Computed values

formula	symmetry	case	theory	remark	result
ordered Zr0.5Ti0.5N	P4/mmm	(110) facet, d_slab = 6.7 Å	DFT-PBE	-	mean NN distance 2.155 Å; extent of the slab's atomic coordinates along the surface normal 4.629 Å; minimum nearest-neighbour distance 2.014 Å
tetragonal FeS	-	two-dimensional crystal, number of layers: 1	rVV10	-	mean NN distance 2.185 Å; out-of-plane distance between the outermost atoms 2.472 Å; length of lattice vector a 3.603 Å
antifluorite Li2Te	-	(110) facet, d_slab = 11.5 Å	DFT-PBE	-	mean NN distance 2.771 Å; extent of the slab's atomic coordinates along the surface normal 9.282 Å; minimum nearest-neighbour distance 2.728 Å
L10 MnGa	P4/mmm	(110) surface, 9.4 Å film	DFT (LDA)	-	mean NN distance 2.531 Å; extent of the slab's atomic coordinates along the surface normal 7.751 Å; minimum nearest-neighbour distance 2.490 Å
TiMoRe2	Fm-3m	(110) surface, 8.8 Å film	DFT-PBE	-	mean NN distance 2.631 Å; extent of the slab's atomic coordinates along the surface normal 6.751 Å; minimum nearest-neighbour distance 2.590 Å
In2Ga2AlAs5	Cm	(010) surface, 8.2 Å film	DFT (LDA)	-	mean NN distance 2.460 Å; extent of the slab's atomic coordinates along the surface normal 6.844 Å; minimum nearest-neighbour distance 2.408 Å
CdTeMoO6	P-421m	sheet, 2 layers	PBE+D3(BJ)	-	mean NN distance 1.877 Å; out-of-plane distance between the outermost atoms 17.02 Å; average interlayer spacing 9.126 Å
B2 AlFe	-	(110) facet, d_slab = 6.0 Å	DFT-PBEsol	-	mean NN distance 2.450 Å; extent of the slab's atomic coordinates along the surface normal 4.272 Å; minimum nearest-neighbour distance 2.432 Å
PtNiSi2	Pmn21	(100) surface, 7.0 Å film	DFT-PBE	-	mean NN distance 2.324 Å; extent of the slab's atomic coordinates along the surface normal 5.286 Å; minimum nearest-neighbour distance 2.248 Å
LaSe	-	(001) film, about 9 Å thick, with Mn for the outermost La	DFT-PBE	-	mean NN distance 2.794 Å; out-of-plane distance between the outermost atoms 5.933 Å; minimum distance d_min from a substitution site to any atom in the rest of the slab 2.621 Å
AlNbN2	P-3m1	(11-20) facet, d_slab = 7.2 Å	DFT (LDA)	-	mean NN distance 1.986 Å; extent of the slab's atomic coordinates along the surface normal 6.251 Å; minimum nearest-neighbour distance 1.910 Å
TiMoN2	P-3m1	(10-10) surface, 7.3 Å film	DFT (LDA)	-	mean NN distance 2.055 Å; extent of the slab's atomic coordinates along the surface normal 6.062 Å; minimum nearest-neighbour distance 1.970 Å
TaGeSi	P3_212	(0001) facet, d_slab = 11.1 Å	DFT-PBEsol	-	mean NN distance 2.589 Å; extent of the slab's atomic coordinates along the surface normal 9.300 Å; minimum nearest-neighbour distance 2.517 Å
AlNiMnSi	F-43m	(110) facet, d_slab = 6.0 Å	DFT-PBE	doubtful	mean NN distance 2.420 Å; extent of the slab's atomic coordinates along the surface normal 4.619 Å; minimum nearest-neighbour distance 2.368 Å
SnZnO3	C2/m	(100) facet, d_slab = 12.6 Å	DFT-PBE	-	mean NN distance 1.983 Å; extent of the slab's atomic coordinates along the surface normal 10.67 Å; minimum nearest-neighbour distance 1.928 Å
3R-NbSe2	-	two-dimensional crystal, 4-layer stack	PBE+D3(BJ)	-	mean NN distance 2.592 Å; out-of-plane distance between the outermost atoms 22.08 Å; average interlayer spacing 6.233 Å
ZrN	P6_3/mmc	(10-10) facet, d_slab = 8.2 Å	DFT-PBEsol	-	mean NN distance 2.219 Å; extent of the slab's atomic coordinates along the surface normal 6.859 Å; minimum nearest-neighbour distance 2.185 Å
ReWS3Te	P2_1/m	two-dimensional crystal, 2-layer stack	r2SCAN+rVV10	-	mean NN distance 2.434 Å; out-of-plane distance between the outermost atoms 9.920 Å; average interlayer spacing 6.308 Å
ordered Ga0.5Al0.5Sb	R3m	(11-20) facet, d_slab = 8.7 Å	DFT-PBEsol	-	mean NN distance 2.644 Å; extent of the slab's atomic coordinates along the surface normal 7.156 Å; minimum nearest-neighbour distance 2.628 Å
ordered Hf0.5Ti0.5Si2	P2/c	(001) facet, d_slab = 4.2 Å	DFT-PBEsol	-	mean NN distance 2.451 Å; extent of the slab's atomic coordinates along the surface normal 2.976 Å; minimum nearest-neighbour distance 2.388 Å
HfOS	P213	(001) surface, 8.4 Å film	DFT-PBEsol	-	mean NN distance 2.135 Å; extent of the slab's atomic coordinates along the surface normal 6.962 Å; minimum nearest-neighbour distance 1.896 Å
Ti2NbN3	I4/mmm	(001) surface, 19.2 Å film	DFT-r2SCAN	-	mean NN distance 2.101 Å; extent of the slab's atomic coordinates along the surface normal 17.37 Å; minimum nearest-neighbour distance 2.045 Å
AuCuSb2	-	(10-10) film, about 11 Å thick, with Ag for the outermost Sb	DFT-PBE	-	mean NN distance 2.659 Å; out-of-plane distance between the outermost atoms 8.963 Å; minimum distance d_min from a substitution site to any atom in the rest of the slab 2.630 Å
ordered PdGe0.5Si0.5	Pmn2_1	(100) facet, d_slab = 6.9 Å	DFT-PBEsol	-	mean NN distance 2.409 Å; extent of the slab's atomic coordinates along the surface normal 5.204 Å; minimum nearest-neighbour distance 2.348 Å